- Si–O scission (cluster: Si(CH₃)(OH)₂-OSiH₃, model for: low-k SiCOH, etchant: aq. F⁻), 3 further explicit waters, etchant at 1 mol/L, associative path: PBE0-D3(BJ)/SMD//B3LYP-D4 (remark: this method missed its lab check) Gibbs free energy barrier at 25 °C (largest rise from the reactants or any preceding minimum) 66.6 kJ mol⁻¹, log10(k_Eyring/s⁻¹) per bond at 25 °C with 1 mol/L etchant 1.1
- wet-chemical oxidation of the silicon–germanium bond in SiH₂(GeH₃)–GeH₃ (SiGe cluster model) by aqueous peracetic acid, 3 further explicit waters, etchant at 1 mol/L, an alternative to the lowest path found, multistep oxidation: PBE0-D3(BJ)/SMD//B3LYP-D4 (remark: this method missed its lab check; ωB97M-V's barriers for Ge and SiGe are far above those from measured etch rates) Gibbs free energy barrier at 25 °C (largest rise from the reactants or any preceding minimum) 104.8 kJ mol⁻¹
- aqueous cleavage of the Si-H bond of Si(OH)-H on an edge of a ten-atom cage cut from silicon and capped with H, as on a (100) face (a cluster model of silicon) by water, 3 further explicit waters, in pure water, associative path: PBE0-D3(BJ)/SMD//B3LYP-D4 (remark: this method missed its lab check) Gibbs free energy barrier at 25 °C (largest rise from the reactants or any preceding minimum) 93.6 kJ mol⁻¹, log10 of the pseudo-first-order Eyring rate constant per bond in s⁻¹ at 25 °C in pure water -3.6
- the aqueous cleavage of the Si-O bond of Si(OH)2F-OSiH3 (a cluster model of SiO2) by acid hydrolysis with H3O⁺, 4 further explicit waters, etchant at 1 mol/L, associative path: ωB97M-V/C-PCM//B3LYP-D4 (remark: this method missed its lab check; probably too high, as the hydronium must stay beside the bond) Gibbs free energy barrier at 25 °C (largest rise from the reactants or any preceding minimum) 87.1 kJ mol⁻¹, log10(k_Eyring/s⁻¹) per bond at 25 °C with 1 mol/L etchant -2.5
- Hf–O bond cleavage by F⁻ in the hafnium silicate cluster model HfF₃-OSi(OH)₃ in aqueous solution, 3 further explicit waters, etchant at 1 mol/L, a path on which the metal first binds the new group: r2SCAN-D4/SMD//B3LYP-D4 (remark: this method missed its lab check; rough, as its top isn't a saddle; the metal has fewer neighbors than in many solids, so may react far more easily than its film; the metal may hold too few waters; ωB97M-V's barriers on metals are below measured ones; forms with a further bridge, which can be much lower, were left out) Gibbs free energy barrier at 25 °C (largest rise from the reactants or any preceding minimum) 53.5 kJ mol⁻¹, log10(k_Eyring/s⁻¹) per bond at 25 °C with 1 mol/L etchant 3.4
- NH₃-assisted hydrolysis of the Si–O bond in the SiO₂ cluster model SiF₃-OSi(OH)₃ in aqueous solution, 3 further explicit waters, etchant at 1 mol/L, an alternative to the lowest path found, associative path: ωB97M-V/SMD//B3LYP-D4 (remark: this method missed its lab check) Gibbs free energy barrier at 25 °C (largest rise from the reactants or any preceding minimum) 70.3 kJ mol⁻¹
- wet-etch step in which aqueous F⁻ breaks the Ge-Si bond of the SiGe cluster model Ge(SiH₃)(OH)₂-SiH₃, 6 further explicit waters, etchant at 1 mol/L, direct path with no adduct: LC-ωPBE-D3(BJ)/SMD//B3LYP-D4 (remark: this method missed its lab check; ωB97M-V's barriers for Ge and SiGe are far above those from measured etch rates) Gibbs free energy barrier at 25 °C (largest rise from the reactants or any preceding minimum) 138.2 kJ mol⁻¹, log10(k_Eyring/s⁻¹) per bond at 25 °C with 1 mol/L etchant -11.4
- aqueous cleavage of the Si-O bond of Si(OSiH3)2(OH)-OSiH3 (a cluster model of SiO2) by water (helped by NH4⁺), 3 further explicit waters, etchant at 1 mol/L, associative path: ωB97M-V/SMD//B3LYP-D4 (remark: this method missed its lab check) Gibbs free energy barrier at 25 °C (largest rise from the reactants or any preceding minimum) 87.9 kJ mol⁻¹, log10(k_Eyring/s⁻¹) per bond at 25 °C with 1 mol/L etchant -2.6, log_10 of the per-bond second-order Eyring rate constant (M⁻¹ s⁻¹) at 25 °C in the dilute limit -2.6
- aqueous-phase hydrolysis of the Si-O linkage by water in the Si(OH)₃-OSi(OH)₃ cluster representing SiO₂, 4 further explicit waters, in pure water, an alternative to the lowest path found, associative path: LC-ωPBE-D3(BJ)/SMD//B3LYP-D4 (remark: this method missed its lab check) Gibbs free energy barrier at 25 °C (largest rise from the reactants or any preceding minimum) 81.0 kJ mol⁻¹
- Si-N bond-breaking reaction in wet etching of silicon nitride by aqueous HF plus H₃O⁺ (cluster model Si(NH₂)₃-N(SiH₃)₂), 3 further explicit waters, etchant at 1 mol/L, its parts already together, associative path: DLPNO-CCSD(T)/CBS//B3LYP-D4 plus ωB97M-V/SMD solvation (remark: this method missed its lab check; probably overstates the barrier, as another protonated group would leave first; ωB97M-V's Si-N barriers are far below those from measured etch rates) Gibbs free energy barrier at 25 °C (largest rise from the reactants or any preceding minimum) 89.4 kJ mol⁻¹, log10(k_Eyring/s⁻¹) per bond at 25 °C with 1 mol/L pre-associated etchant -2.9
- attack of two HF molecules in water that cleaves the Mo–O bond of MoO₂(OH)-OMoO₂OH (a molecular model of MoO₃), 3 further explicit waters, etchant at 1 mol/L, its parts already together, an alternative to the lowest path found, a path on which the metal first binds the new group: r2SCAN-D4/SMD//B3LYP-D4 (remark: this method missed its lab check; the metal has fewer neighbors than in many solids, so may react far more easily than its film; the metal may hold too few waters; ωB97M-V's barriers on metals are below measured ones; forms with a further bridge, which can be much lower, were left out) Gibbs free energy barrier at 25 °C (largest rise from the reactants or any preceding minimum) 26.7 kJ mol⁻¹
- aqueous cleavage of the Si-O bond of Si(CH3)2(OSi(CH3)3)-OSi(CH3)3 by OH⁻, 3 further explicit waters, etchant at 1 mol/L, associative path: LC-ωPBE-D3(BJ)/SMD//B3LYP-D4 (remark: this method missed its lab check) Gibbs free energy barrier at 25 °C (largest rise from the reactants or any preceding minimum) 102.5 kJ mol⁻¹, log10(k_Eyring/s⁻¹) per bond at 25 °C with 1 mol/L etchant -5.2
- aqueous Ge(GeH₃)₂(OH)-SiH₃ + OH⁻ reaction (Ge–Si cleavage, SiGe cluster model), 3 further explicit waters, etchant at 1 mol/L, associative path: PBE0-D3(BJ)/SMD//B3LYP-D4 (remark: this method missed its lab check; ωB97M-V's barriers for Ge and SiGe are far above those from measured etch rates) Gibbs free energy barrier at 25 °C (largest rise from the reactants or any preceding minimum) 86.8 kJ mol⁻¹, log10(k_Eyring/s⁻¹) per bond at 25 °C with 1 mol/L etchant -2.4
- the aqueous cleavage of the Si-O bond of Si(NHSiH3)2(OH)-OSiH3 (a cluster model of silicon oxynitride) by water (helped by H3PO4), 3 further explicit waters, etchant at 1 mol/L, associative path: ωB97M-V/SMD//B3LYP-D4 (remark: this method missed its lab check) Gibbs free energy barrier at 25 °C (largest rise from the reactants or any preceding minimum) 65.1 kJ mol⁻¹, log10(k_Eyring/s⁻¹) per bond at 25 °C with 1 mol/L etchant 1.4, log_10 of the per-bond second-order Eyring rate constant (M⁻¹ s⁻¹) at 25 °C in the dilute limit 1.4
- oxidative attack of aqueous HO₂⁻ on the Ge–H bond of Ge(OH)₃-H, 3 further explicit waters, etchant at 1 mol/L, multistep oxidation: ωB97M-V/C-PCM//B3LYP-D4 (remark: this method missed its lab check; probably too high, as this functional overestimates saddles with a long O-O bond; ωB97M-V's barriers for Ge and SiGe are far above those from measured etch rates) Gibbs free energy barrier at 25 °C (largest rise from the reactants or any preceding minimum) 95.9 kJ mol⁻¹, log10(k_Eyring/s⁻¹) per bond at 25 °C with 1 mol/L etchant -4.0
- aqueous Si(OH)₂F-OSiH₃ + OH⁻ reaction (Si–O cleavage, SiO₂ cluster model), 3 further explicit waters, etchant at 1 mol/L, an alternative to the lowest path found, associative path: ωB97M-V/C-PCM//B3LYP-D4 (remark: this method missed its lab check) Gibbs free energy barrier at 25 °C (largest rise from the reactants or any preceding minimum) 57.7 kJ mol⁻¹